With r²SCAN, we obtain for Li2ZnI4 [Cmmm, orthorhombic] a ΔE_f of -1.2 eV per atom.

Calculations on CaRu2BGe2 [P4/mmm, tetragonal] with r²SCAN yield a ΔE_f of -0.5 eV per atom.

With r²SCAN, we obtain for YPt2NiB [P4/mmm] a ΔE_f of -0.7 eV per atom.

Calculations on OsTlCl6 [R-3m] with GGA-PBEsol yield a ΔE_f of -0.6 eV per atom.

With PET-OMat-S (machine-learned potential), we obtain for Al5P2As3 [I-4m2, tetragonal] a ΔE_f of -0.5 eV per atom.

Calculations on Ca4YScS6 [C2/m, monoclinic] with LDA (remark: doubtful: it includes the strain energy of another functional's geometry) yield a ΔE_f of -2.3 eV per atom.

With RPA@r²SCAN, we obtain for PtAg [P-3m1, trigonal] a ΔE_f of 0.0 eV per atom.

Calculations on Rb2LuScS4 [P2/m, monoclinic] with r²SCAN yield a ΔE_f of -2.1 eV per atom.

With GGA-PBEsol, we obtain for Nb4B2SnSe [P-6m2] a ΔE_f of -0.7 eV per atom.

Calculations on FeIr2Al3 [P4/mmm, tetragonal] with GGA-PBEsol yield a ΔE_f of -0.8 eV per atom.

Calculations on Pd5Ge [C2/m] with LDA (remark: doubtful: it includes the strain energy of another functional's geometry) yield a ΔE_f of -0.3 eV per atom.

Calculations on ScTaN2O [Ima2, orthorhombic] with GGA-PBEsol yield a ΔE_f of -2.0 eV per atom.